zircon-type hafnium silicate, defect pair of a Hf monovacancy and a Ti atom occupying a Hf lattice site, -1 charge state, S = 1/2, symmetry close to C1; r²SCAN on HSE06 geometries (remark: this charge is never the stable one); net unpaired spin on all hafnium atoms combined -0.01 electrons; net unpaired spin on all oxygen atoms combined 1.02 electrons; net unpaired spin on all silicon atoms combined -0.01 electrons; net unpaired spin on all titanium atoms combined 0.00 electrons
HfZrO₄ (HZO) (space group Pc), defect pair of a Ta atom occupying a Hf lattice site and a La atom occupying a Zr lattice site, spin-1/2 center of approximate C1 symmetry in the +1 charge state, polar o-phase, Hf and Zr ordered on alternate (001) planes; HSE06 (remark: a lower, rearranged state exists); net unpaired spin on all hafnium atoms combined -0.01 electrons; net unpaired spin on all lanthanum atoms combined 0.03 electrons; net unpaired spin on all oxygen atoms combined 0.99 electrons; net unpaired spin on all tantalum atoms combined 0.00 electrons; net unpaired spin on all zirconium atoms combined -0.02 electrons
low quartz (silica), defect pair of a N atom occupying an O lattice site and a Hf atom occupying a Si lattice site, +2 charge state, S = 1/2, symmetry close to C1; r²SCAN on HSE06 geometries; net unpaired spin on all hafnium atoms combined 0.00 electrons; net unpaired spin on all nitrogen atoms combined 0.60 electrons; net unpaired spin on all oxygen atoms combined 0.38 electrons; net unpaired spin on all silicon atoms combined 0.01 electrons